We ran PBE on Mg8Sc2Fe (P4/mmm) and found that its computed band gap on the k-point mesh, which may exceed the true gap (0 if below 0.1 eV) is 0.00 eV.
When Rb2Mn2Sb2O7 (Imm2) is calculated with r2SCAN, the computed band gap on the k-point mesh, which may exceed the true gap (0 if below 0.1 eV) is 0.00 eV.
When LiSbMn2O6 (P4mm) is calculated with r2SCAN, the computed band gap on the k-point mesh, which may exceed the true gap (0 if below 0.1 eV) is 0.00 eV.
When Rb3Co2F9 (P63/mmc) is calculated with PBE+U, the computed band gap on the k-point mesh, which may exceed the true gap (0 if below 0.1 eV) is 1.84 eV.
We ran r2SCAN on BaTa2V2O11 (R-3m) and found that its computed band gap on the k-point mesh, which may exceed the true gap (0 if below 0.1 eV) is 2.85 eV.
We ran PBE on Y2Co12As7 (P-6) and found that its computed band gap on the k-point mesh, which may exceed the true gap (0 if below 0.1 eV) is 0.00 eV.
When Rb2Fe3SnF12 (R-3m) is calculated with PBE+U, the computed band gap on the k-point mesh, which may exceed the true gap (0 if below 0.1 eV) is 1.88 eV.
When Cu2BiMn3O8 (P31c) is calculated with PBE+U, the computed band gap on the k-point mesh, which may exceed the true gap (0 if below 0.1 eV) is 0.00 eV.
When W2Co3Si (P63/mmc) is calculated with PBE, the computed band gap on the k-point mesh, which may exceed the true gap (0 if below 0.1 eV) is 0.00 eV.
We ran PBE on V3Al9Ge (P63/mmc) and found that its computed band gap on the k-point mesh, which may exceed the true gap (0 if below 0.1 eV) is 0.00 eV.
When Mn3TlO4 (Fm-3m) is calculated with PBE+U, the computed band gap on the k-point mesh, which may exceed the true gap (0 if below 0.1 eV) is 0.00 eV.
When CsRbMnO2 (P212121) is calculated with PBE+U, the computed band gap on the k-point mesh, which may exceed the true gap (0 if below 0.1 eV) is 0.49 eV.
When YCuMn3O8 (P3m1) is calculated with PBE+U, the computed band gap on the k-point mesh, which may exceed the true gap (0 if below 0.1 eV) is 0.00 eV.
When Sb2Fe2Al2O9 (Pbam) is calculated with r2SCAN, the computed band gap on the k-point mesh, which may exceed the true gap (0 if below 0.1 eV) is 1.20 eV.
When V4FeSiC2 (I4/mcm) is calculated with PBE, the computed band gap on the k-point mesh, which may exceed the true gap (0 if below 0.1 eV) is 0.00 eV.
We ran r2SCAN on BiFePbO5 (C2/m) and found that its computed band gap on the k-point mesh, which may exceed the true gap (0 if below 0.1 eV) is 0.61 eV.
We ran PBE+U on Mg4Fe2O7 (Cmce) and found that its computed band gap on the k-point mesh, which may exceed the true gap (0 if below 0.1 eV) is 2.47 eV.
We ran PBE on LaFe9Ga4C (I4/mcm) and found that its computed band gap on the k-point mesh, which may exceed the true gap (0 if below 0.1 eV) is 0.00 eV.
We ran PBE on Y3ZrFe14B6 (P6/mmm) and found that its computed band gap on the k-point mesh, which may exceed the true gap (0 if below 0.1 eV) is 0.00 eV.
We ran PBE+U on AgMn3F10 (Fddd) and found that its computed band gap on the k-point mesh, which may exceed the true gap (0 if below 0.1 eV) is 0.48 eV.
We ran PBE+U on MnFeSiO4 (P212121) and found that its computed band gap on the k-point mesh, which may exceed the true gap (0 if below 0.1 eV) is 2.61 eV.
When Zn2NbVO7 (Ima2) is calculated with r2SCAN, the computed band gap on the k-point mesh, which may exceed the true gap (0 if below 0.1 eV) is 2.02 eV.
We ran PBE+U on BaZn2V2O8 (P-3m1) and found that its computed band gap on the k-point mesh, which may exceed the true gap (0 if below 0.1 eV) is 3.57 eV.
When MnTl2O4 (Fd-3m) is calculated with r2SCAN, the computed band gap on the k-point mesh, which may exceed the true gap (0 if below 0.1 eV) is 0.00 eV.